We ran PBE0 on Cd5BeSSe5 (P3m1) and found that its theoretical direct gap E_g,dir is 2.326 eV and its median optical transition energy is 6.946 eV.
We ran RS-DDH on CsBrI6 (C2/m, no. 12) and found that its theoretical direct gap E_g,dir is 2.169 eV.
We ran HSE06@PBE on Zn4S2SeTe (P3m1) and found that its theoretical direct gap E_g,dir is 1.109 eV.
We ran AM05 on HfBa2OS3 (Immm, no. 71) and found that its theoretical direct gap E_g,dir is 1.525 eV.
We ran DFT-PBEsol on CsRb3P2Cl10 (Pmm2) and found that its theoretical direct gap E_g,dir is 3.019 eV.
When Zn4SSe2Te (Pmm2, no. 25) (2 GPa) is calculated with DFT-PBEsol, the theoretical direct gap E_g,dir is 1.035 eV.
We ran HSE06@PBE on MgNa2C2O6 (R-3, no. 148) and found that its theoretical direct gap E_g,dir is 6.781 eV.
When In4Al3P5As2 (R3m) (at 4 GPa) is calculated with DFT-HSE06, the theoretical direct gap E_g,dir is 2.057 eV.